DFT results

* Na3Ga(SO4)3 (R-3): r²SCAN average Bader charge of Na 0.91 e, average Bader charge of Ga 2.14 e, average Bader charge of S 4.09 e, average Bader charge of O -1.43 e
* Rb2BaBi2O7 (I4/mmm): r²SCAN average Bader charge of Rb 0.85 e, average Bader charge of Ba 1.61 e, average Bader charge of Bi 2.55 e, average Bader charge of O -1.20 e
* HfTiCAs (P-3m1): r²SCAN average Bader charge of Hf 1.82 e, average Bader charge of Ti 1.62 e, average Bader charge of C -2.10 e, average Bader charge of As -1.34 e
* orthorhombic La2CoO4 (Cmce): r2SCAN+U average Bader charge of La 2.09 e, average Bader charge of Co 1.32 e, average Bader charge of O -1.38 e
* Y3PdGe2 (Pnma): r²SCAN average Bader charge of Y 1.60 e, average Bader charge of Pd -1.34 e, average Bader charge of Ge -1.74 e
* Ca2FePtO6 (P21/c): r2SCAN+U average Bader charge of Ca 1.61 e, average Bader charge of Fe 1.93 e, average Bader charge of Pt 1.75 e, average Bader charge of O -1.15 e
* Sc4OsCd3 (P4/mmm): r²SCAN average Bader charge of Sc 1.46 e, average Bader charge of Os -2.10 e, average Bader charge of Cd -1.25 e
* AlB12C2 (Cm): r²SCAN average Bader charge of Al 2.41 e, average Bader charge of B 0.20 e, average Bader charge of C -2.43 e
* ScZr2 (Cmcm): r²SCAN average Bader charge of Sc 1.13 e, average Bader charge of Zr -0.56 e
* MnRh5Al4 (P4/mmm): r²SCAN average Bader charge of Mn 0.82 e, average Bader charge of Rh -1.83 e, average Bader charge of Al 2.08 e
* WMoB (Fmmm): r²SCAN average Bader charge of W 0.48 e, average Bader charge of Mo 0.56 e, average Bader charge of B -1.03 e
* Sc3CO2 (Immm): r²SCAN average Bader charge of Sc 1.76 e, average Bader charge of C -2.23 e, average Bader charge of O -1.52 e